orthorhombic RuTi₃ in Immm, #71 was studied in r2SCAN meta-GGA, where its theoretical density equals 6.48 g/cc, its ΔE vs. competing phases equals 4 meV atom⁻¹, its cohesive energy equals 5.52 eV atom⁻¹ and its DOS at EF equals 1.02 per eV per atom.